When a surface F atom (bonded to 2 Hf; level with the adsorbate-free surface's top heavy atom; one of 2 alike) beside intact adsorbed HfCp(NMe2)3 on fluorinated monoclinic HfO2(-111) surface (18.3 F/nm²) (coverage 0.76 per nm²) is calculated with HSE06 ΔSCF on r²SCAN+rVV10 geometries (remark: its lab check passed, but had no case like this; the surface is metastable, as it has a lower form; a bond of the surface opens), the F 1s binding energy (referenced to the vacuum level of the adsorbate-free surface, calibrated to one measured line) is 693.15 eV.